rutile MgF2 in P42/mnm, Sn on Mg's site by r²SCAN => minimum Sn–F interatomic distance in charge state 0 2.26 angstrom, off-center distance of the Sn dopant, charge state 0 0.20 angstrom, minimum Sn–F interatomic distance in charge state -1 2.28 angstrom, off-center distance of the Sn dopant, charge state -1 0.05 angstrom